A substitutional N impurity at the O site in rhombohedral La3SeO3 (R-3) (16.7% N) was studied in DFT-r2SCAN, where its a-axis length equals 7.058 angstrom, its unit cell dimension c equals 21.70 angstrom, its avg. dopant–NN distance (4 neighbors) equals 2.385 angstrom and its ΔV_atom/V_atom equals 1.408 %.
rhombohedral Rb3K2CuAsP (R3m) was studied in PET-OMat-S (machine-learned potential), where its heat of formation equals -0.3 eV atom⁻¹.